| compound | space group | system | method | remark | result |
|---|---|---|---|---|---|
| PtTe | R-3m | neutral Pt vacancy, 28-atom cell, Pt-rich | r2SCAN+rVV10 | doubtful: it includes the strain energy of another functional's geometry | defect formation energy 2.17 eV |
| WMoO6 | P4/n | neutral Mo vacancy, 32-atom cell | PBE | - | calculated gap between filled and empty levels 0.000 eV |
| ZnSe (zinc monoselenide) | - | film, in (110) orientation,, thickness ≈ 10 Å, O substituted for the outermost Se | PBE+D3 | - | ionization potential 5.01 eV |
| MgTiO$_3$ (magnesium titanium trioxide) | - | film, in (0001) orientation,, thickness ≈ 9 Å, Sn substituted for the outermost Mg | PBE | - | calculated smallest direct gap 3.079 eV |